Computed values

Hf₅Co₄Ge (P4/mmm, no. 123)
functional: PBEsol+DMFT
largest screened d-shell local moment in the paramagnetic phase: 0.420 μ_B
highest instantaneous on-site magnetic moment of the d electrons: 1.464 μ_B
quasi-particle mass in units of the bare band mass: 1.524

MnCo2Ge (Fm-3m), +0.8% biaxial strain in the (001) plane
functional: PBEsol+DMFT
largest screened d-shell local moment in the paramagnetic phase: 3.408 μ_B
highest instantaneous on-site magnetic moment of the d electrons: 3.587 μ_B

BeMn₃Te₄ (P4̄m2, no. 115)
functional: PBEsol+DMFT
largest screened d-shell local moment in the paramagnetic phase: 4.798 μ_B
highest instantaneous on-site magnetic moment of the d electrons: 4.819 μ_B

Hf2TiO (Cc)
functional: PBEsol+DMFT
largest screened d-shell local moment in the paramagnetic phase: 0.094 μ_B
highest instantaneous on-site magnetic moment of the d electrons: 1.599 μ_B
quasi-particle mass in units of the bare band mass: 1.125

CaNi₃O₄ (Pm3̄n, no. 223)
functional: PBEsol+DMFT
largest screened d-shell local moment in the paramagnetic phase: 1.801 μ_B
highest instantaneous on-site magnetic moment of the d electrons: 1.861 μ_B

ordered Zr₀.₅Ti₀.₅FeIrGa (P4̄m2, no. 115)
functional: PBEsol+DMFT
largest screened d-shell local moment in the paramagnetic phase: 0.191 μ_B
highest instantaneous on-site magnetic moment of the d electrons: 1.692 μ_B
quasi-particle mass in units of the bare band mass: 1.432

molybdenum digermanide (MoGe₂) (P6₂22, no. 180)
functional: PBEsol+DMFT
largest screened d-shell local moment in the paramagnetic phase: 0.000 μ_B
highest instantaneous on-site magnetic moment of the d electrons: 1.726 μ_B
quasi-particle mass in units of the bare band mass: 1.072

Pt₃Fe₃Cu₂ (Cmmm, no. 65)
functional: PBEsol+DMFT
largest screened d-shell local moment in the paramagnetic phase: 2.711 μ_B
highest instantaneous on-site magnetic moment of the d electrons: 2.882 μ_B

Cr₂FeGaN (P4/mmm, no. 123), under biaxial strain of -1.2% in the (001) plane
functional: PBEsol+DMFT
largest screened d-shell local moment in the paramagnetic phase: 0.995 μ_B
highest instantaneous on-site magnetic moment of the d electrons: 2.093 μ_B
quasi-particle mass in units of the bare band mass: 2.302

MnCo₅Ga₆ (Cmmm, no. 65)
functional: PBEsol+DMFT
largest screened d-shell local moment in the paramagnetic phase: 1.419 μ_B
highest instantaneous on-site magnetic moment of the d electrons: 2.307 μ_B
quasi-particle mass in units of the bare band mass: 2.032

CrFe₃Se₄ (P4̄3m, no. 215)
functional: PBEsol+DMFT
largest screened d-shell local moment in the paramagnetic phase: 2.394 μ_B
highest instantaneous on-site magnetic moment of the d electrons: 2.666 μ_B

MgZrCo₂ (Fm3̄m, no. 225)
functional: PBEsol+DMFT
largest screened d-shell local moment in the paramagnetic phase: 0.137 μ_B
highest instantaneous on-site magnetic moment of the d electrons: 1.390 μ_B
quasi-particle mass in units of the bare band mass: 1.379

Ti2TaAl3 (Cmmm)
functional: PBEsol+DMFT
largest screened d-shell local moment in the paramagnetic phase: 0.206 μ_B
highest instantaneous on-site magnetic moment of the d electrons: 1.631 μ_B
quasi-particle mass in units of the bare band mass: 1.173

VFeCoPd (Pmmm, no. 47)
functional: PBEsol+DMFT
largest screened d-shell local moment in the paramagnetic phase: 1.151 μ_B
highest instantaneous on-site magnetic moment of the d electrons: 2.092 μ_B
quasi-particle mass in units of the bare band mass: 2.156

CdHgTiSe4 (I-4)
functional: PBEsol+DMFT
largest screened d-shell local moment in the paramagnetic phase: 0.000 μ_B
highest instantaneous on-site magnetic moment of the d electrons: 1.485 μ_B

Ba₂CrNbO₆ (Fm3̄m, no. 225), -0.8% strain applied along the [111] axis
functional: PBEsol+DMFT
remark: not the ground state
largest screened d-shell local moment in the paramagnetic phase: 2.877 μ_B
highest instantaneous on-site magnetic moment of the d electrons: 3.039 μ_B

Zr₄TiCrN₆ (C2/m, no. 12)
functional: PBEsol+DMFT
largest screened d-shell local moment in the paramagnetic phase: 1.552 μ_B
highest instantaneous on-site magnetic moment of the d electrons: 2.369 μ_B
quasi-particle mass in units of the bare band mass: 2.267

RuNiCo₄ (C2/m, no. 12)
functional: PBEsol+DMFT
largest screened d-shell local moment in the paramagnetic phase: 1.105 μ_B
highest instantaneous on-site magnetic moment of the d electrons: 1.747 μ_B
quasi-particle mass in units of the bare band mass: 2.573

Cr3HfCN3 (P4/mmm)
functional: PBEsol+DMFT
largest screened d-shell local moment in the paramagnetic phase: 2.851 μ_B
highest instantaneous on-site magnetic moment of the d electrons: 3.061 μ_B

Hf₃FeCo₂ (P3̄m1, no. 164)
functional: PBEsol+DMFT
largest screened d-shell local moment in the paramagnetic phase: 0.548 μ_B
highest instantaneous on-site magnetic moment of the d electrons: 1.692 μ_B
quasi-particle mass in units of the bare band mass: 1.746

TiAu4 (I4/m), -2% biaxial strain in the (001) plane
functional: PBEsol+DMFT
largest screened d-shell local moment in the paramagnetic phase: 0.330 μ_B
highest instantaneous on-site magnetic moment of the d electrons: 1.681 μ_B
quasi-particle mass in units of the bare band mass: 1.258

WAg₂Ni₂ (C2/m, no. 12), under biaxial strain of -1% in the (001) plane
functional: PBEsol+DMFT
largest screened d-shell local moment in the paramagnetic phase: 0.038 μ_B
highest instantaneous on-site magnetic moment of the d electrons: 1.031 μ_B
quasi-particle mass in units of the bare band mass: 1.154

NbMoWReSe₈ (Pmm2, no. 25), biaxially strained by +1.5% in the (010) plane, cell otherwise fixed
functional: PBEsol+DMFT
largest screened d-shell local moment in the paramagnetic phase: 0.164 μ_B
highest instantaneous on-site magnetic moment of the d electrons: 1.771 μ_B
quasi-particle mass in units of the bare band mass: 1.054

B2 cobalt monosilicide, +1.6% strain applied along the [001] axis
functional: PBEsol+DMFT
largest screened d-shell local moment in the paramagnetic phase: 0.261 μ_B
highest instantaneous on-site magnetic moment of the d electrons: 1.317 μ_B
quasi-particle mass in units of the bare band mass: 1.455